Task: estimate the scalar-relativistic CCSD(T) result for a free pair of neutral niobium and cadmium atoms (zero of energy at infinitely separated atoms, lowest electronic state obtained) (remark: not checked against measurements).
Answer: interaction energy at a separation of 1 Å 217.0 eV, interaction energy at a separation of 1.1 Å 140.4 eV, interaction energy at a separation of 1.2 Å 93.09 eV, interaction energy at a separation of 1.3 Å 62.58 eV, interaction energy at a separation of 1.4 Å 42.39 eV and interaction energy at a separation of 1.5 Å 28.85 eV

Q: What does scalar-relativistic Hartree-Fock give for a free pair of neutral boron and rhodium atoms (zero of energy at infinitely separated atoms, lowest electronic state obtained) (remark: not checked against measurements)?
A: The interaction energy at a separation of 0.4 Å is 888.4 eV, the interaction energy at a separation of 0.45 Å is 641.3 eV, the interaction energy at a separation of 0.5 Å is 475.0 eV, the interaction energy at a separation of 0.6 Å is 273.8 eV, the interaction energy at a separation of 0.7 Å is 161.3 eV and the interaction energy at a separation of 0.8 Å is 92.96 eV.

Task: estimate the scalar-relativistic ωB97M-V result for a free pair of neutral vanadium and tungsten atoms (zero of energy at infinitely separated atoms, lowest electronic state obtained) (remark: not checked against measurements; lacks spin-orbit coupling, which matters here).
Answer: interaction energy at a separation of 1.6 Å 1.417 eV, interaction energy at a separation of 1.8 Å -1.273 eV and interaction energy at a separation of 2 Å -1.770 eV

Q: What does scalar-relativistic CCSD(T) give for a free pair of neutral silicon and silver atoms (zero of energy at infinitely separated atoms, lowest electronic state obtained) (remark: not checked against measurements)?
A: The interaction energy at a separation of 0.5 Å is 1227.5 eV, the interaction energy at a separation of 0.6 Å is 703.7 eV, the interaction energy at a separation of 0.7 Å is 430.7 eV, the interaction energy at a separation of 0.9 Å is 167.2 eV, the interaction energy at a separation of 1 Å is 101.9 eV and the interaction energy at a separation of 1.1 Å is 62.80 eV.

Q: What does scalar-relativistic r2SCAN give for a free pair of neutral copper and lead atoms (zero of energy at infinitely separated atoms, lowest electronic state obtained) (remark: not checked against measurements; lacks spin-orbit coupling, which matters here)?
A: The interaction energy at a separation of 1.6 Å is 11.47 eV, the interaction energy at a separation of 1.8 Å is 3.094 eV, the interaction energy at a separation of 2 Å is -0.389 eV and the interaction energy at a separation of 2.2 Å is -1.738 eV.

Task: estimate the scalar-relativistic MP2 result for an isolated pair of neutral Ba and Pt atoms (lowest electronic state found, relative to the separate atoms) (remark: not checked against measurements; less sure, as one determinant describes the pair poorly).
Answer: interaction energy at a separation of 0.8 Å 887.4 eV

Q: What does scalar-relativistic CCSD(T) give for a free pair of neutral argon and scandium atoms (zero of energy at infinitely separated atoms, lowest electronic state obtained) (remark: not checked against measurements)?
A: The interaction energy at a separation of 1.8 Å is 5.369 eV, the interaction energy at a separation of 2 Å is 2.617 eV, the interaction energy at a separation of 2.2 Å is 1.348 eV, the interaction energy at a separation of 2.4 Å is 0.753 eV, the interaction energy at a separation of 2.6 Å is 0.466 eV and the interaction energy at a separation of 2.8 Å is 0.309 eV.

Q: What does scalar-relativistic CCSD(T) give for an isolated pair of neutral F and Ar atoms (lowest electronic state found, relative to the separate atoms) (remark: not checked against measurements)?
A: The interaction energy at a separation of 0.1 Å is 11922.6 eV, the interaction energy at a separation of 0.125 Å is 8370.9 eV, the interaction energy at a separation of 0.15 Å is 6175.7 eV, the interaction energy at a separation of 0.2 Å is 3644.0 eV, the interaction energy at a separation of 0.25 Å is 2292.6 eV and the interaction energy at a separation of 0.3 Å is 1522.1 eV.

Q: What does scalar-relativistic LDA give for a free pair of neutral neon and cesium atoms (zero of energy at infinitely separated atoms, lowest electronic state obtained) (remark: not checked against measurements)?
A: The interaction energy at a separation of 0.6 Å is 614.9 eV, the interaction energy at a separation of 0.7 Å is 382.9 eV, the interaction energy at a separation of 0.8 Å is 237.4 eV, the interaction energy at a separation of 0.9 Å is 146.9 eV, the interaction energy at a separation of 1 Å is 92.79 eV and the interaction energy at a separation of 1.1 Å is 60.50 eV.

Q: What does scalar-relativistic PBE0 give for an isolated pair of neutral Cu and Ga atoms (lowest electronic state found, relative to the separate atoms) (remark: not checked against measurements)?
A: The interaction energy at a separation of 1.2 Å is 35.93 eV, the interaction energy at a separation of 1.3 Å is 21.98 eV, the interaction energy at a separation of 1.4 Å is 13.35 eV, the interaction energy at a separation of 1.5 Å is 7.694 eV, the interaction energy at a separation of 1.6 Å is 4.056 eV and the interaction energy at a separation of 1.8 Å is 0.179 eV.

Task: estimate the scalar-relativistic CCSD(T) result for a free pair of neutral manganese and arsenic atoms (zero of energy at infinitely separated atoms, lowest electronic state obtained) (remark: not checked against measurements).
Answer: interaction energy at a separation of 2 Å 0.162 eV and interaction energy at a separation of 2.2 Å -0.492 eV

Q: What does scalar-relativistic r2SCAN give for an isolated pair of neutral F and Ta atoms (lowest electronic state found, relative to the separate atoms) (remark: not checked against measurements)?
A: The interaction energy at a separation of 0.5 Å is 951.0 eV, the interaction energy at a separation of 0.6 Å is 515.6 eV and the interaction energy at a separation of 0.7 Å is 285.6 eV.

Task: estimate the scalar-relativistic CCSD(T) result for a free pair of neutral nitrogen and xenon atoms (zero of energy at infinitely separated atoms, lowest electronic state obtained) (remark: not checked against measurements).
Answer: interaction energy at a separation of 1.8 Å 3.019 eV, interaction energy at a separation of 2 Å 2.358 eV, interaction energy at a separation of 2.2 Å 1.651 eV, interaction energy at a separation of 2.4 Å 0.926 eV, interaction energy at a separation of 2.6 Å 0.496 eV and interaction energy at a separation of 2.8 Å 0.252 eV

Q: What does scalar-relativistic Hartree-Fock give for a free pair of neutral lithium and germanium atoms (zero of energy at infinitely separated atoms, lowest electronic state obtained) (remark: not checked against measurements)?
A: The interaction energy at a separation of 0.7 Å is 81.12 eV, the interaction energy at a separation of 0.8 Å is 50.47 eV, the interaction energy at a separation of 0.9 Å is 32.86 eV, the interaction energy at a separation of 1 Å is 22.33 eV, the interaction energy at a separation of 1.1 Å is 15.73 eV and the interaction energy at a separation of 1.2 Å is 11.37 eV.

Q: What does scalar-relativistic Hartree-Fock give for a free pair of neutral germanium and hafnium atoms (zero of energy at infinitely separated atoms, lowest electronic state obtained) (remark: not checked against measurements; lacks spin-orbit coupling, which matters here)?
A: The interaction energy at a separation of 1 Å is 178.6 eV, the interaction energy at a separation of 1.1 Å is 114.6 eV, the interaction energy at a separation of 1.2 Å is 74.21 eV, the interaction energy at a separation of 1.3 Å is 48.59 eV, the interaction energy at a separation of 1.4 Å is 32.21 eV and the interaction energy at a separation of 1.5 Å is 21.59 eV.

Task: estimate the scalar-relativistic LDA result for a free pair of neutral boron and yttrium atoms (zero of energy at infinitely separated atoms, lowest electronic state obtained) (remark: not checked against measurements).
Answer: interaction energy at a separation of 0.9 Å 59.53 eV, interaction energy at a separation of 1 Å 35.43 eV, interaction energy at a separation of 1.1 Å 20.84 eV, interaction energy at a separation of 1.2 Å 12.15 eV, interaction energy at a separation of 1.3 Å 6.926 eV and interaction energy at a separation of 1.4 Å 3.607 eV

Task: estimate the scalar-relativistic LDA result for a free pair of neutral gallium and hafnium atoms (zero of energy at infinitely separated atoms, lowest electronic state obtained) (remark: not checked against measurements; lacks spin-orbit coupling, which matters here).
Answer: interaction energy at a separation of 1.6 Å 10.20 eV, interaction energy at a separation of 1.8 Å 3.172 eV, interaction energy at a separation of 2 Å -0.188 eV, interaction energy at a separation of 2.2 Å -1.711 eV and interaction energy at a separation of 2.4 Å -2.457 eV

Q: What does scalar-relativistic MP2 give for a free pair of neutral palladium and tantalum atoms (zero of energy at infinitely separated atoms, lowest electronic state obtained) (remark: not checked against measurements; lacks spin-orbit coupling, which matters here; less sure, as one determinant describes the pair poorly)?
A: The interaction energy at a separation of 2 Å is -2.547 eV and the interaction energy at a separation of 2.2 Å is -2.717 eV.

Task: estimate the scalar-relativistic LDA result for an isolated pair of neutral Ga and Xe atoms (lowest electronic state found, relative to the separate atoms) (remark: not checked against measurements).
Answer: interaction energy at a separation of 0.7 Å 795.0 eV, interaction energy at a separation of 0.8 Å 482.7 eV, interaction energy at a separation of 0.9 Å 295.7 eV, interaction energy at a separation of 1 Å 186.1 eV, interaction energy at a separation of 1.1 Å 121.2 eV and interaction energy at a separation of 1.2 Å 81.26 eV

Q: What does scalar-relativistic LDA give for a free pair of neutral helium and germanium atoms (zero of energy at infinitely separated atoms, lowest electronic state obtained) (remark: not checked against measurements)?
A: The interaction energy at a separation of 1.3 Å is 2.865 eV, the interaction energy at a separation of 1.4 Å is 1.784 eV, the interaction energy at a separation of 1.5 Å is 1.094 eV, the interaction energy at a separation of 1.6 Å is 0.650 eV, the interaction energy at a separation of 1.8 Å is 0.177 eV and the interaction energy at a separation of 2 Å is -0.013 eV.

Q: What does scalar-relativistic LDA give for a free pair of neutral sulfur and bismuth atoms (zero of energy at infinitely separated atoms, lowest electronic state obtained) (remark: not checked against measurements; lacks spin-orbit coupling, which matters here)?
A: The interaction energy at a separation of 1 Å is 161.1 eV, the interaction energy at a separation of 1.1 Å is 106.2 eV, the interaction energy at a separation of 1.2 Å is 70.42 eV, the interaction energy at a separation of 1.3 Å is 46.16 eV, the interaction energy at a separation of 1.4 Å is 29.39 eV and the interaction energy at a separation of 1.5 Å is 17.73 eV.

Q: What does scalar-relativistic CCSD(T) give for a free pair of neutral neon and rhenium atoms (zero of energy at infinitely separated atoms, lowest electronic state obtained) (remark: not checked against measurements; lacks spin-orbit coupling, which matters here)?
A: The interaction energy at a separation of 1.5 Å is 10.19 eV, the interaction energy at a separation of 1.6 Å is 7.187 eV, the interaction energy at a separation of 1.8 Å is 3.460 eV, the interaction energy at a separation of 2 Å is 1.818 eV, the interaction energy at a separation of 2.2 Å is 1.017 eV and the interaction energy at a separation of 2.4 Å is 0.581 eV.

Q: What does scalar-relativistic Hartree-Fock give for a free pair of neutral chromium and rhenium atoms (zero of energy at infinitely separated atoms, lowest electronic state obtained) (remark: not checked against measurements)?
A: The interaction energy at a separation of 0.3 Å is 9960.2 eV, the interaction energy at a separation of 0.35 Å is 6632.8 eV, the interaction energy at a separation of 0.4 Å is 4509.2 eV, the interaction energy at a separation of 0.45 Å is 3142.9 eV, the interaction energy at a separation of 0.5 Å is 2252.7 eV and the interaction energy at a separation of 0.6 Å is 1226.2 eV.

Q: What does scalar-relativistic Hartree-Fock give for an isolated pair of neutral H and P atoms (lowest electronic state found, relative to the separate atoms) (remark: not checked against measurements)?
A: The interaction energy at a separation of 0.05 Å is 3138.6 eV, the interaction energy at a separation of 0.07 Å is 2021.1 eV, the interaction energy at a separation of 0.1 Å is 1218.8 eV, the interaction energy at a separation of 0.125 Å is 862.8 eV, the interaction energy at a separation of 0.15 Å is 638.1 eV and the interaction energy at a separation of 0.2 Å is 383.6 eV.

Task: estimate the scalar-relativistic CCSD(T) result for a free pair of neutral hydrogen and cadmium atoms (zero of energy at infinitely separated atoms, lowest electronic state obtained) (remark: not checked against measurements).
Answer: interaction energy at a separation of 0.6 Å 61.62 eV, interaction energy at a separation of 0.7 Å 36.15 eV, interaction energy at a separation of 0.8 Å 21.92 eV, interaction energy at a separation of 0.9 Å 13.41 eV, interaction energy at a separation of 1 Å 8.066 eV and interaction energy at a separation of 1.1 Å 4.632 eV

Task: estimate the scalar-relativistic CCSD(T) result for a free pair of neutral beryllium and silicon atoms (zero of energy at infinitely separated atoms, lowest electronic state obtained) (remark: not checked against measurements).
Answer: interaction energy at a separation of 0.05 Å 11512.6 eV, interaction energy at a separation of 0.07 Å 7364.3 eV, interaction energy at a separation of 0.1 Å 4395.4 eV, interaction energy at a separation of 0.125 Å 3091.5 eV, interaction energy at a separation of 0.15 Å 2280.4 eV and interaction energy at a separation of 0.2 Å 1381.1 eV

Q: What does scalar-relativistic PBE0 give for an isolated pair of neutral Ne and Kr atoms (lowest electronic state found, relative to the separate atoms) (remark: the same calculation in r2SCAN missed its lab check on noble gases' repulsion below 80 eV)?
A: The interaction energy at a separation of 0.45 Å is 1009.0 eV, the interaction energy at a separation of 0.5 Å is 755.4 eV, the interaction energy at a separation of 0.6 Å is 445.3 eV, the interaction energy at a separation of 0.7 Å is 264.3 eV, the interaction energy at a separation of 0.8 Å is 158.7 eV and the interaction energy at a separation of 0.9 Å is 98.82 eV.

Task: estimate the scalar-relativistic MP2 result for an isolated pair of neutral Ar and Tc atoms (lowest electronic state found, relative to the separate atoms) (remark: not checked against measurements).
Answer: interaction energy at a separation of 2.2 Å 1.482 eV, interaction energy at a separation of 2.4 Å 0.883 eV, interaction energy at a separation of 2.6 Å 0.557 eV, interaction energy at a separation of 2.8 Å 0.350 eV and interaction energy at a separation of 3 Å 0.212 eV

Task: estimate the scalar-relativistic Hartree-Fock result for a free pair of neutral lithium and cadmium atoms (zero of energy at infinitely separated atoms, lowest electronic state obtained) (remark: not checked against measurements).
Answer: interaction energy at a separation of 0.35 Å 850.9 eV, interaction energy at a separation of 0.4 Å 599.2 eV, interaction energy at a separation of 0.45 Å 434.3 eV, interaction energy at a separation of 0.5 Å 323.7 eV, interaction energy at a separation of 0.6 Å 193.0 eV and interaction energy at a separation of 0.7 Å 121.8 eV

Q: What does scalar-relativistic LDA give for a free pair of neutral silver and platinum atoms (zero of energy at infinitely separated atoms, lowest electronic state obtained) (remark: not checked against measurements; lacks spin-orbit coupling, which matters here)?
A: The interaction energy at a separation of 1.1 Å is 174.9 eV, the interaction energy at a separation of 1.2 Å is 111.8 eV, the interaction energy at a separation of 1.3 Å is 70.93 eV, the interaction energy at a separation of 1.4 Å is 44.45 eV, the interaction energy at a separation of 1.5 Å is 27.31 eV and the interaction energy at a separation of 1.6 Å is 16.16 eV.

Task: estimate the scalar-relativistic LDA result for a free pair of neutral manganese and ruthenium atoms (zero of energy at infinitely separated atoms, lowest electronic state obtained) (remark: not checked against measurements).
Answer: interaction energy at a separation of 1.2 Å 29.56 eV, interaction energy at a separation of 1.3 Å 14.39 eV, interaction energy at a separation of 1.4 Å 5.664 eV, interaction energy at a separation of 1.5 Å 0.756 eV, interaction energy at a separation of 1.6 Å -1.785 eV and interaction energy at a separation of 1.8 Å -3.714 eV

Q: What does scalar-relativistic r2SCAN give for a free pair of neutral helium and thallium atoms (zero of energy at infinitely separated atoms, lowest electronic state obtained) (remark: not checked against measurements; lacks spin-orbit coupling, which matters here)?
A: The interaction energy at a separation of 2 Å is 0.686 eV, the interaction energy at a separation of 2.2 Å is 0.334 eV, the interaction energy at a separation of 2.4 Å is 0.158 eV, the interaction energy at a separation of 2.6 Å is 0.072 eV and the interaction energy at a separation of 2.8 Å is 0.031 eV.